## trigonal ordered MoReS0.5Se3.5 in P3m1, no. 156, external pressure of 2 GPa
rev-vdW-DF2 results
cell volume per atom: 19.1 Å³ per atom